gas-phase formation of Nb(OOH)Cl₄ and HCl from NbCl₅ and H₂O₂ by protonolysis by PBE0-D3(BJ)//ωB97X-D3(BJ) (remark: the same calculation in ωB97M-V missed its lab check on transition metals' reaction enthalpies) → molar reaction enthalpy Δ$_r$H at T = 298 K -19.2 kJ/mol
Ar/graphene (single atom, free-standing sheet, C₆-ring vacancy with its 6 edge atoms replaced by N) by RPBE-D3(0) on r²SCAN+rVV10 geometries (remark: r2SCAN+rVV10 missed its lab check on the few such cases measured; partly strain, at r2SCAN+rVV10's lattice constant) → transition-state energy E$_{TS}$ for crossing the membrane, relative to the free gas 0.92 eV, permeation barrier from the physisorbed state 1.03 eV
O vacancy decorated with 2 H atoms near the amorphous HfO$_2$/amorphous In$_2$O$_3$ interface, distance from interface 1 into the amorphous HfO$_2$: 0.0 Å by HSE06 (remark: one site in one model; a lower structure may be missing; the passivant doesn't stay bonded at the defect; a nearby site is lower; a lower state of another sort isn't counted; its depth differs with its charge; not checked against measurements) → reaction energy for defect passivation using H$_2$ molecules as source or sink of atoms, Fermi level at the middle of the amorphous In$_2$O$_3$ band gap (exothermic negative) -3.73 eV
gas-phase reaction [Be(OH)2]2 → 2 Be(OH)2 by r²SCAN-D4//PBE0-D3(BJ) (remark: not checked against measurements) → enthalpy of dissociation at 298 K 219.7 kJ/mol
SiO$_2$(101) (α-cristobalite, single SiOH: 4.9 nm⁻²), O atom (in CH4GaO; bonded to H and Ga; accepting an H bond from O) of the adsorbed product of the step O-GaMe2* + H2O → O-GaMe(OH)* + CH4 (earlier: GaMe3 binds at O-H and loses Me as CH4), adsorbate coverage of 0.61 per nm² by PBEsol ΔSCF on r²SCAN+rVV10 geometries (remark: its lab check passed, but had no case like this; the product may have lower forms) → O 1s XPS binding energy referred to the vacuum level of the surface before adsorption and calibrated to a single measured peak 537.75 eV, ΔBE(O 1s) vs. the substrate peak -0.20 eV
gaseous In2(C7H17N2O)2(Me)4 in the saturated vapor over solid In2(C7H17N2O)2(Me)4 (C7H17N2O has SMILES CN(C)CC([O-])CN(C)C), molecular crystal, space group P-1, 1 formula unit per primitive cell, an ordered model of a disordered crystal by rev-vdW-DF2 (remark: this method missed its lab check on differences between like compounds; melting and decomposition are ignored; this method overstates metal-organics' vapor pressures, on average over tenfold; a very soft mode may overstate the entropy and pressure; this functional's sublimation energies depend on the pseudopotentials) → mole fraction at T(P$_{vap}$ = 1 Torr) 0.91
amorphous indium-zinc oxide (1:2 In:Zn), interstitial H (charge 0; as H on metal; nearest metals Zn at 1.7 Å, Zn at 1.8 Å, In at 2.8 Å, Zn at 2.9 Å and Zn at 3.3 Å) by r2SCAN (remark: not checked against measurements; a learned potential made the glass; the structure isn't a minimum in HSE06; this form is never the stable one in HSE06) → root-mean-square width of the entire electron spin resonance spectrum arising from indium, gallium and hydrogen hyperfine interactions 12.6 mT, RMS field spread σ$_B$ of the whole In, Ga and H EPR hyperfine pattern about its center of gravity (largest single-nucleus contribution excluded) 8.5 mT, spin participation ratio (as a fraction of a cell of about 160 atoms) 0.055
TiNiSi-type LaPdSn, at the r2SCAN equilibrium geometry, lattice constants ordered b < a < c by HSE06 → specific Sharvin conductance, (111) plane 0.393 ×10¹⁵ S/m²
β-Ga$_2$O$_3$, H$_\text{i}$-Ca$_\text{Ga}$ associate, charge 0, at a 6-fold site of Ga, C1 symmetry, local vibrational mode: the 2nd highest of 3, a bend or wag of H across its bond to O by r2SCAN → vibrational frequency in the harmonic approximation 1316 cm-1, harmonic vibrational frequency (80-site supercell, single k-point) 1322 cm-1, ω$_{harm}$ (defect H → D) 952 cm-1, ¹⁸O-labelled mode wavenumber in the harmonic approximation (label replacing one ¹⁶O at 1.00 Å from the H of the defect) 1314 cm-1
amorphous In-Zn oxide (In:Zn = 5:1), O atom (bonded to 3 In; 3.40 Å from the defect) at an O vacancy holding one H (charge +1; as H on metal; the missing O was bonded to 3 In and 1 Zn; nearest metals In at 2.0 Å, Zn at 2.5 Å, In at 2.6 Å, In at 2.8 Å and In at 3.0 Å) by r2SCAN (remark: not checked against measurements; a learned potential made the glass; without the cell's charged background, about 0.2 eV higher per unit of positive charge; with the core hole its sign may differ) → initial-state O 1s core-level binding energy shift relative to the O average in the defect-free film 0.15 eV, initial-state O 1s core-level shift (CLS) from the same atom's binding energy in the pristine structure -0.01 eV
amorphous form of InGaZnO$_4$, O atom (bonded to 1 In, 1 Ga and 2 Zn; 3.60 Å from the defect) at interstitial H (charge +1; as a hydroxyl; nearest metals In at 2.4 Å, Zn at 2.5 Å, Zn at 2.6 Å, In at 2.6 Å and Ga at 2.7 Å) by r2SCAN (remark: not checked against measurements; a learned potential made the glass; without the cell's charged background, about 0.2 eV higher per unit of positive charge; with the core hole its sign may differ) → initial-state O 1s core-level binding energy shift relative to the O average in the defect-free film 0.51 eV, initial-state O 1s core-level shift (CLS) from the same atom's binding energy in the pristine structure 0.15 eV
atomic S on the Si-terminated CoSi2(111) surface, 2.0 S atoms/nm², most stable site by rev-vdW-DF2 → largest atomic displacement in the host lattice 0.18 angstrom, host strain energy E$_{strain}$ 0.21 eV
[NbO(OH)(H₂O)₄]²⁺ dissolved in water, distorted octahedral, singlet by ωB97M-V/SMD//B3LYP-D4 with no outer waters → IAO charge on Nb 1.89 e, net charge of the coordinated OH group in the intrinsic atomic orbital basis -0.28 e, IAO group charge averaged over the water ligands 0.23 e, intrinsic atomic orbital (IAO) partial charge of the oxo ligand -0.55 e, intrinsic atomic orbital (IAO) charge of the most positive hydrogen 0.468 e
the reaction SiI3OCH(CH3)2* → SiI2OCH(CH3)2* + I* on Si-terminated C49-TiSi2(021) (axes a < c < b) by optB88-vdW//rev-vdW-DF2 (remark: not checked against measurements) → energy change of the surface reaction, each species adsorbed on its own -1.41 eV
ligand redistribution TiI₄(g) + SiH₂Cl₂(g) → TiClI₃(g) + SiH₂ClI(g) by ωB97X-D3(BJ) → Ti–I bond distance (reacting bond, first reactant) 2.49 angstrom, Mayer's bond order for the reacting titanium-iodine bond in the first-listed reactant 1.33, Hirshfeld charge of Ti in the first reactant 0.17 e, reacting Si-Cl bond distance in reactant 2 2.04 angstrom, Mayer's bond order for the reacting silicon-chlorine bond in the second-listed reactant 1.18, Hirshfeld (stockholder) charge of silicon in the second reactant 0.35 e
tetragonal (P42/nmc) ZrO2 with Te on 6.25% of the cation sites, stress-free, one quasi-random Zr30Te2O64 cell by r²SCAN+rVV10 (remark: not checked against measurements) → shortest axis of the pseudocubic unit cell 5.104 angstrom, second-longest pseudocubic lattice parameter 5.107 angstrom, longest pseudocubic lattice constant 5.229 angstrom
amorphous TiO$_2$ with 4.1 OH/nm², reaction O-H* + Ru(EtCp)2 → O-Ru(EtCp)* + EtCpH (Ru(EtCp)2 = bis(ethylcyclopentadienyl)ruthenium) at a full inhibitor layer of butanethiol (bound by BuSH + OH* → C4H9S* + H2O; 2.7 per nm²), 1.46 nm² surface unit cell by rev-vdW-DF2//r²SCAN+rVV10 (remark: not checked against measurements; one patch of a glass that a learned potential made; the separated products may be too high) → ΔE, separated reactants → separated products 1.94 eV
one Au atom on free-standing 1L 1H-MoS$_2$ with a 21.8°-misoriented 5-7 tilt boundary with S-S bonds, at the top of the penetration barrier by r²SCAN+rVV10 (remark: the spin state depends on the k-mesh) → Hirshfeld spin moment of Au 0.04 μ_B, net spin moment 3 μ_B
first intermediate in the aqueous cleavage of the Si-Si bond of Si(OH)F-Si on an edge of a ten-atom cage cut from silicon and capped with H, as on a (100) face (a cluster model of silicon) by HF2⁻, 3 further explicit waters, etchant at 1 mol/L, associative path; at this point: adduct by ωB97M-V/SMD//B3LYP-D4 → WBI of the Si–Si bond to the leaving group 0.90, intrinsic atomic orbital (IAO) charge on the Si center 1.21 e, IAO charge q(Si) of the leaving atom -0.02 e
C₃≡Si• centre near the nitrided SiO$_2$/4H-SiC interfaces on the polar faces, 0.7 Å into the 4H-SiC from interface 1, the Si face, (0001), of 4H-SiC against nitrided SiO2, total charge 0, reaction: Si• + H2 → Si-H + H by r2SCAN (remark: one path at one site in one model; a doubtful saddle; no saddle lies above both ends; the same calculation in HSE06 missed its lab check) → relative energy of the transition state (zero: separated neutral dangling bond and H$_2$ gas molecule) 0.76 eV
otherwise clean Si(001)-2×1 in which one Sb atom sits in the nearest like top site that has no bond to the site, reaction Cl* + H* → HCl(g) (recombinative desorption) at the two atoms of one dimer (Si-Cl and Si-H), surface cell area 2.36 nm² by HSE06-D3(BJ)//r²SCAN+rVV10 (remark: not checked against measurements) → reaction energy including product desorption 2.92 eV, reaction energy to the adsorbed products, before desorption 2.57 eV, desorption energy of the gas-phase product 0.35 eV
reaction RuH2(PF3)4(g) + 18 AlH3(N(CH3)3)(g) → RuAl6(s) + 12 AlH2F(g) + 18 N(CH3)3(g) + 10 H2(g) + 4 PH3(g) by ωB97M(2) with measured sublimation enthalpies and rev-vdW-DF2's formation energy of the solid (remark: the same calculation in ωB97M-V missed its lab check) → ΔH$_{rxn}$(298 K) 2.57 eV
MoF4 adsorbed on Mo(110) by detailed balance with unit sticking on rev-vdW-DF2 (remark: this method missed its lab check on binding energies) → desorption rate constant at 200 °C, log10(k/s⁻¹) -26.1, desorption rate constant at 300 °C, log10(k/s⁻¹) -18.2, desorption rate constant at 400 °C, log10(k/s⁻¹) -12.7
GaN, layered hexagonal, buckling suppressed by constraint, La dopant on 16.7% of cation sites, epitaxially strained to the (0001) plane of the wurtzite phase at -3% biaxial strain, single Ga$_{40}$La$_8$N$_{48}$ SQS by r²SCAN+rVV10 (remark: not checked against measurements) → energy above the wurtzite film 434.1 meV per formula unit